Calculated properties

elementary step Mo(NH2)(HF)F5* → Mo(NH2)F5* + HF* on the Mo/N termination of β-Mo2N(001)
functional: harmonic transition-state theory on rev-vdW-DF2
remark: this method missed its lab check on barriers
log10 of the forward rate coefficient in s⁻¹ at 200 °C: 11.9
log10 of the forward rate coefficient in s⁻¹ at 300 °C: 12.1
log10 of the forward rate coefficient in s⁻¹ at 400 °C: 12.3
log₁₀(k_−1/s⁻¹), reverse step, per site with θ = 1 for each reacting adsorbate, T = 300 °C: 9.4

reaction Cu(iPr-amd)* + H* → Cu* + HiPr-amd* on Al-terminated θ-CuAl2(001), HiPr-amd: N,N'-diisopropylacetamidine, iPr-amd: N,N'-diisopropylacetamidinate
functional: harmonic transition-state theory on optB88-vdW//rev-vdW-DF2
remark: the same calculation in rev-vdW-DF2 missed its lab check on barriers; the saddle is only one stage's, and another may be higher; DFT didn't follow the whole path
log10 of the forward rate constant in s⁻¹ at 200 °C, per site at unit coverages: -2.9
log10 of the forward rate constant in s⁻¹ at 300 °C, per site at unit coverages: -0.1
log10 of the forward rate constant in s⁻¹ at 400 °C, per site at unit coverages: 1.8

CH3CH2C(O)CHCHC* → CH3CHC(O)CHCHC* + H* on Rh(211)
functional: harmonic transition-state theory on optB88-vdW//rev-vdW-DF2
remark: the same calculation in rev-vdW-DF2 missed its lab check on barriers
log10 of the forward rate coefficient in s⁻¹ at 200 °C: 8.5
log10 of the forward rate coefficient in s⁻¹ at 300 °C: 9.4
log10 of the forward rate coefficient in s⁻¹ at 400 °C: 10.0
log₁₀(k_−1/s⁻¹), reverse step, per site with θ = 1 for each reacting adsorbate, T = 300 °C: 7.0

elementary step CH2C(O)CHC(C)O* + * → CH2C(O)CHCO* + C* on Co(0001)
functional: harmonic transition-state theory on rev-vdW-DF2
remark: this method missed its lab check on barriers
log10 of the forward rate coefficient in s⁻¹ at 200 °C: 4.1
log10 of the forward rate coefficient in s⁻¹ at 300 °C: 5.8
log10 of the forward rate coefficient in s⁻¹ at 400 °C: 7.0
log₁₀(k_−1/s⁻¹), reverse step, per site with θ = 1 for each reacting adsorbate, T = 300 °C: 6.9

reaction Ru(C6H6)(chd)* → Ru(chd)* + C6H6* on Ru(0001) precovered with 7.5 NH per nm², 1.59 nm² cell, chd: 1,3-cyclohexadiene
functional: harmonic transition-state theory on r2SCAN+rVV10//rev-vdW-DF2
remark: the same calculation in rev-vdW-DF2 missed its lab check on clean surfaces' barriers; the path may rise further; only an estimate, as no saddle converged; may be too fast, as any rise to the separated fragments isn't counted
log10 of the forward rate coefficient in s⁻¹ at 200 °C: -2.7
log10 of the forward rate coefficient in s⁻¹ at 300 °C: -0.1
log10 of the forward rate coefficient in s⁻¹ at 400 °C: 1.8
log10 of the probability of reaction per impinging gas molecule at 300 °C, provided the layer does not block it: -8.6

reaction Ir(acac)3* + O* → Ir(CH3C(O)CC(CH3)O)(acac)2* + OH* on Ir(111) precovered with 5.0 O per nm², 1.61 nm² cell, acac: acetylacetonate
functional: harmonic transition-state theory on rev-vdW-DF2
remark: this method missed its lab check on clean surfaces' barriers; the barrier may be too high, as the path starts above the reactants' lowest state; may be too fast, as any rise to the separated fragments isn't counted
log10 of the forward rate constant in s⁻¹ at 200 °C, per site at unit coverages: 5.1
log10 of the forward rate constant in s⁻¹ at 300 °C, per site at unit coverages: 6.6
log10 of the forward rate constant in s⁻¹ at 400 °C, per site at unit coverages: 7.7

reaction SiO* → O* + Si* on Si-terminated hexagonal MoSi2(10-11)
functional: harmonic transition-state theory on optB88-vdW//rev-vdW-DF2
remark: the same calculation in rev-vdW-DF2 missed its lab check on barriers
log10 of the forward rate coefficient in s⁻¹ at 200 °C: 7.8
log10 of the forward rate coefficient in s⁻¹ at 300 °C: 8.7
log10 of the forward rate coefficient in s⁻¹ at 400 °C: 9.3
log₁₀(k_−1/s⁻¹), reverse step, per site with θ = 1 for each reacting adsorbate, T = 300 °C: 7.5
log10 γ at 300 °C, γ = reaction probability per gas-surface collision: 0.0

reaction Al(iPr-amd)I* → AlI* + iPr-amd* on Al/Co-terminated CoAl(110), iPr-amd: N,N'-diisopropylacetamidinate
functional: harmonic transition-state theory on RPBE//rev-vdW-DF2
remark: a bond is so stretched that an adsorbate may be little more than its pieces; the program warned about an electronic state; the barrier may be far too high, as the path may not begin at the reactant's lowest pose
log10 of the forward rate coefficient in s⁻¹ at 200 °C: -12.9
log10 of the forward rate coefficient in s⁻¹ at 300 °C: -8.8
log10 of the forward rate coefficient in s⁻¹ at 400 °C: -5.9

the reaction AlCpI* → Al(Cp)* + I* on Al-terminated Al3Ti(110)
functional: harmonic transition-state theory on rev-vdW-DF2
remark: this method missed its lab check on barriers; only an estimate, as no saddle converged
log10 of the forward rate coefficient in s⁻¹ at 200 °C: 9.1
log10 of the forward rate coefficient in s⁻¹ at 300 °C: 9.7
log10 of the forward rate coefficient in s⁻¹ at 400 °C: 10.0
log₁₀(k_−1/s⁻¹), reverse step, per site with θ = 1 for each reacting adsorbate, T = 300 °C: 10.3

Al(CH3)Cl2* → Al(CH3)Cl* + Cl* on Cu(111)
functional: harmonic transition-state theory on RPBE//rev-vdW-DF2
log10 of the forward rate coefficient in s⁻¹ at 200 °C: 9.5
log10 of the forward rate coefficient in s⁻¹ at 300 °C: 10.1
log10 of the forward rate coefficient in s⁻¹ at 400 °C: 10.5
log₁₀(k_−1/s⁻¹), reverse step, per site with θ = 1 for each reacting adsorbate, T = 300 °C: 11.6
log10 γ at 300 °C, γ = reaction probability per gas-surface collision: -5.8

elementary step CH2NH* + * → CH2N* + H* on tetragonal WSi2(112) with Si termination
functional: harmonic transition-state theory on r2SCAN+rVV10//rev-vdW-DF2
remark: the same calculation in rev-vdW-DF2 missed its lab check on barriers
log10 of the forward rate coefficient in s⁻¹ at 200 °C: -0.2
log10 of the forward rate coefficient in s⁻¹ at 300 °C: 2.1
log10 of the forward rate coefficient in s⁻¹ at 400 °C: 3.7
log₁₀(k_−1/s⁻¹), reverse step, per site with θ = 1 for each reacting adsorbate, T = 300 °C: -1.2
log10 γ at 300 °C, γ = reaction probability per gas-surface collision: 0.0

the reaction TiBr* → Ti* + Br* on Si-terminated C49-TiSi2(021) (axes a < c < b)
functional: harmonic transition-state theory on RPBE//rev-vdW-DF2
remark: the surface itself rearranges
log10 of the forward rate coefficient in s⁻¹ at 200 °C: -2.1
log10 of the forward rate coefficient in s⁻¹ at 300 °C: 0.4
log10 of the forward rate coefficient in s⁻¹ at 400 °C: 2.1
log₁₀(k_−1/s⁻¹), reverse step, per site with θ = 1 for each reacting adsorbate, T = 300 °C: 8.0

the reaction SiH2I* → SiHI* + H* on Si-terminated NiSi2(111)
functional: harmonic transition-state theory on RPBE//rev-vdW-DF2
log10 of the forward rate coefficient in s⁻¹ at 200 °C: 5.1
log10 of the forward rate coefficient in s⁻¹ at 300 °C: 6.3
log10 of the forward rate coefficient in s⁻¹ at 400 °C: 7.2
log₁₀(k_−1/s⁻¹), reverse step, per site with θ = 1 for each reacting adsorbate, T = 300 °C: 7.4

reaction Rh(acac)* → Rh* + acac* on Si-terminated MnP-type RhSi(011) (axes b < a < c), acac: acetylacetonate
functional: harmonic transition-state theory on optB88-vdW//rev-vdW-DF2
remark: the same calculation in rev-vdW-DF2 missed its lab check on barriers; the saddle is mainly another motion than the bond's breaking
log10 of the forward rate coefficient in s⁻¹ at 200 °C: 1.4
log10 of the forward rate coefficient in s⁻¹ at 300 °C: 3.5
log10 of the forward rate coefficient in s⁻¹ at 400 °C: 5.0
log₁₀(k_−1/s⁻¹), reverse step, per site with θ = 1 for each reacting adsorbate, T = 300 °C: 11.8

reaction Mo((CH3)3CN)2(N(CH3)2)2* → Mo(CH3C(CH2)(CH3)N)((CH3)3CN)(N(CH3)2)2* + H* on Mo(110) precovered with 9.1 NH per nm², 1.75 nm² cell
functional: harmonic transition-state theory on r2SCAN+rVV10//rev-vdW-DF2
remark: the same calculation in rev-vdW-DF2 missed its lab check on clean surfaces' barriers; it may split as it lands; the layer rearranges into a higher form than its reference, and a lower one may exist; getting through the layer probably has a higher barrier; may be too fast, as any rise to the separated fragments isn't counted
log10 of the forward rate coefficient in s⁻¹ at 200 °C: 7.2
log10 of the forward rate coefficient in s⁻¹ at 300 °C: 7.1
log10 of the forward rate coefficient in s⁻¹ at 400 °C: 7.1

the reaction cyclo[C(CH2CH3)(SiI3)CHCHCHCH]* → cyclo[C(CH2CH3)(SiI2)CHCHCHCH]* + I* on Ni/Si-terminated NiSi(111)
functional: harmonic transition-state theory on r2SCAN+rVV10//rev-vdW-DF2
remark: the same calculation in rev-vdW-DF2 missed its lab check on barriers; the barrier may be too low, as DFT didn't follow the whole path
log10 of the forward rate coefficient in s⁻¹ at 200 °C: 5.7
log10 of the forward rate coefficient in s⁻¹ at 300 °C: 7.1
log10 of the forward rate coefficient in s⁻¹ at 400 °C: 8.1
log₁₀(k_−1/s⁻¹), reverse step, per site with θ = 1 for each reacting adsorbate, T = 300 °C: -10.0
log10 γ at 300 °C, γ = reaction probability per gas-surface collision: 0.0